| formula | system | functional | remark | Al-C distance at the transition state (a bond that the reaction breaks) [Å] | lower bound on the transition state's imaginary frequency [cm-1] |
|---|---|---|---|---|---|
| clean Co(0001) | reaction AlMe2(OiPr) → AlMe(OiPr)* + Me* (dissociative adsorption), 0.84 nm² cell | r2SCAN+rVV10 | the saddle covers only a later part of the step | 2.74 | 48 |